crystal  space group  system  theory  remark  result
Ir  Fm-3m  dissolved Rh  r2SCAN  this method missed its lab check on differences between solutes  equilibrium activation energy of diffusion by vacancies, from its most stable site 4.30 eV
glassy In2O3  -  In atom (with a share of the trapped electrons; neighbours O at 2.14, 2.17, 2.19, 2.21 and 2.32 Å; nearest metal In at 3.00 Å; 2.94 Å from the defect) at interstitial H (charge -1; as a hydroxyl; nearest metals In at 2.3 Å, In at 2.6 Å, In at 2.7 Å, In at 2.9 Å and In at 3.0 Å)  LAK on r2SCAN geometries  such values missed their lab check, which had only other elements; a learned potential made the glass; metals trap two of the electrons, and in HSE06 such forms are almost never as stable as charge +1; includes a lasting rearrangement of the glass  quadrupole coupling C_Q of ¹¹⁵In -153 MHz; field-gradient asymmetry η 0.77
pristine anatase TiO2(101)  -  ordered monolayer of the carboxylic acid C9H18O2 (R-COOH → RCOO* + H*, R = octyl, H* on a surface anion), 5.17 molecules per nm², 2 per cell  BEEF-vdW on rev-vdW-DF2 geometries  this kind of calculation missed its lab check; such changes were mostly too negative  change in work function on coating (the step in the vacuum level, with no band bending) -0.74 eV
aminated (001) surface of monoclinic HfO2 with 3.8 bridging NH2 and 3.8 bridging OH groups per nm²  -  O atom (bonded to C) of intact adsorbed CO, coverage 0.95 per nm²  PBEsol ΔSCF on r2SCAN+rVV10 geometries  its lab check passed, but had no case like this; the surface is metastable, as it has a lower form; less sure, as electrons probably drifted into a level that the hole pulls down  core-level O 1s binding energy (from the vacuum level of the adsorbate-free surface, calibrated to one measured line) 539.55 eV; core-level O 1s binding-energy shift (relative to the substrate's own line) 4.74 eV
orthorhombic Hf0.5Zr0.5O2 MIM structure (W(001) electrodes, O excess of 6.0 atoms/nm²)  -  O atom (bonded to 2 W at 1.99 to 2.11 Å and 1 Hf at 2.04 Å; 2.9 Å from the defect's centre; 1.3 Å outside the electrode's outer plane that the polarization points away from) at N on O's site (1.3 Å outside the electrode's outer plane that the polarization points away from) in a stack  LAK ΔSCF on r2SCAN geometries  atoms' shifts narrowly missed their lab check; one small model of the interface; the stack has a lower, rebuilt form; the oxide's binding energies are probably too high  core-level O 1s binding energy (from the Fermi level, calibrated to one measured line) 529.99 eV
amorphous InGaZnO4 of low density (5.24 g/cm³)  -  O atom (of those within 4 Å) whose 1s level changes most at an O vacancy (charge +2)  r2SCAN with half a core hole  such values missed their lab check; a learned potential made the glass; some sites aren't minima in HSE06; most sites include a lasting rearrangement of the glass  shift of the centroid of the O K-edge absorption (relative to the same atom without the defect, mean over the 3 sites where it's bonded to 2 In, 1 Ga and 1 Zn) -0.35 eV; shift of the centroid of the O K-edge absorption (relative to the same atom without the defect, mean over the 4 sites where it's bonded to 2 In and 1 Zn) -0.28 eV; shift of the centroid of the O K-edge absorption (relative to the same atom without the defect, mean over the 3 sites where it's bonded to 2 In and 2 Zn) -0.16 eV; shift of the centroid of the O K-edge absorption (relative to the same atom without the defect, mean over the 5 sites where it's bonded to 1 In, 1 Ga and 1 Zn) -0.23 eV
second transition state in the aqueous cleavage of the Si-O bond of Si(C(CH3)3)(OH)2-OSiH3 (a cluster model of a low-k film or a silane's monolayer) by water  -  3 further explicit waters, in pure water, associative path; at this point: Si-O breaks and H transfer  B3LYP-D4/C-PCM  -  Si-O distance (bond to the leaving group) 1.885 Å; magnitude of the imaginary frequency 184 cm-1
[Ta(C5H7O2)(OH)4](aq) + C5H8O2 ⇌ [TaO(C5H7O2)2(OH)](aq) + 2 H2O  -  ligand, in any protonation state: acetylacetonate  ωB97M-V/C-PCM//B3LYP-D4 with no outer waters  not checked against measurements, and ωB97M-V/SMD's mean absolute error on binding constants is 9.3 log units  log10 of the equilibrium constant at 25 °C 0.2
amorphous In-Ga-Zn-O (In:Ga:Zn = 2:1:3)  -  O atom (bonded to 2 In, 1 Ga and 1 Zn; 3.74 Å from the defect) at interstitial H (charge -1; as H on metal; nearest metals In at 1.9 Å, In at 2.0 Å, In at 3.0 Å, Zn at 3.5 Å and Zn at 3.6 Å)  HSE06 on r2SCAN geometries  such values missed their lab check; a learned potential made the glass; usually not the lowest form at this charge; includes a lasting rearrangement of the glass  quadrupole coupling C_Q of ¹⁷O -1.86 MHz
m-ZrO2  -  O-site N, on the O site with 3 Zr neighbours at a mean 2.09 Å, net spin 1 μB at charge +2 and 0 μB at charge +1, in a metastable form at charge +1  HISS  it has rearranged away from the named sites; one charge is never the lowest (negative U); the host also self-traps holes; such values missed their lab check  vertical emission energy if radiative (hole capture at charge +1) 0.99 eV; vertical photoionization energy (hole release from charge +2) 4.18 eV
β-phase Si3N4 (0001) surface functionalized with fluorine at 6.0 atoms/nm² and NH at 6.0 groups/nm²  -  etch step (*N)SiF3 + H2O(g) → *NH + SiF3(OH)(g) (H2O breaking the last Si-N back bond; once the site has reacted with 2 HF), 1.50 nm² cell  HSE06-D3(BJ)//r2SCAN+rVV10  one edge is a state of the slab's back  calculated gap of the thin slab with its surface states (before the step) 4.99 eV; highest occupied level of the slab (before the step, relative to vacuum) -7.04 eV; lowest unoccupied level of the slab (before the step, relative to vacuum) -2.06 eV; calculated gap of the thin slab with its surface states (at the transition state) 5.02 eV; calculated gap of the thin slab with its surface states (after the step, with any gaseous product gone) 5.03 eV; highest occupied level of the slab (after the step, with any gaseous product gone, relative to vacuum) -6.72 eV
reaction Rh(EtCp)(chd)* → Rh(cyclo[CH2CHCHCHCHCH])(EtCp)* + H* on Rh(211) precovered with 1.1 (EtCp) per nm²  -  1.78 nm² cell, chd: 1,3-cyclohexadiene  r2SCAN+rVV10//rev-vdW-DF2  the same calculation in rev-vdW-DF2 missed its lab check on clean surfaces' barriers; an adsorbate's ring lies on the surface, and has nearly left its metal; the slab's lower magnetic state isn't used  activation barrier from the adsorbed reactant 0.59 eV
Al(CH3)2Cl* → Al(CH3)Cl* + CH3* on the Al/Co-terminated CoAl(110) surface with 14.3 preadsorbed Al atoms/nm²  -  0.91 nm² cell  harmonic transition-state theory on rev-vdW-DF2  this method missed its lab check on clean surfaces' barriers; may be too fast, as any rise to the separated fragments isn't counted  log10 of the reaction probability per collision from the gas (300 °C) 0.0
α-Al2O3  R-3c  Pt interstitial, net spin 0 μB at charge 0 and 1 μB at charge -1, in a metastable form at charge 0  r2SCAN  one charge is never the lowest (negative U); such values missed their lab check  relaxation energy (charge 0, from the geometry of charge -1) 1.35 eV
first transition state in the aqueous oxidation of the Ge-Ge bond of Ge(OGeH3)2(GeH3)-GeH3 (a cluster model of germanium under its native oxide) by HO2⁻  -  3 further explicit waters, etchant at 1 mol/L, multistep oxidation; at this point: Ge-O forms  B3LYP-D4/C-PCM  the vibrations don't confirm a saddle  Ge-Ge distance (bond to the leaving group) 2.446 Å; magnitude of the imaginary frequency 24 cm-1; Ge-O distance (forming bond) 2.867 Å; angle between the forming bond and the bond to the leaving group 77 degrees
α-W  -  Mn–vacancy pair moving on the W sublattice, path: the lowest for long-range travel  r2SCAN  the same calculation in PBEsol missed its lab check  lowest principal value of the saddle's elastic dipole less the ground state's orientation average (positive if it expands the crystal) -6.1 eV; middle principal value of the saddle's elastic dipole less the ground state's orientation average (positive if it expands the crystal) 2.2 eV; highest principal value of the saddle's elastic dipole less the ground state's orientation average (positive if it expands the crystal) 2.6 eV